Calculated properties

Ag6NiRh2Au3 (Cmmm) / MVS / density of states within about 0.4 eV of the Fermi energy: 0.717 states/eV per atom / spin polarisation near the Fermi level: -52.78 % / maximum atom-resolved spin moment: 0.781 μ_B
LaSb5O12 (R-3m, no. 166) / HSE06 hybrid DFT / theoretical width of the largest electronic gap close to E_F: 4.773 eV / theoretical HOMO-LUMO gap: 4.773 eV